Ru(CH3C(CH2)C(CH2)CH2)(CO)3 adsorbed on Ru/Si-terminated CsCl-type RuSi(110) by rev-vdW-DF2 → nearest-neighbour Ru_ads–Si_surf distance 2.43 Å, shortest adsorbate-surface Ru-Ru bond length 2.87 Å, nearest-neighbour C_ads–Ru_surf distance 2.08 Å, longest intra-adsorbate Ru-C bond length 2.49 Å, longest C-C bond length in the adsorbate 1.53 Å, longest intra-adsorbate C-O bond length 1.18 Å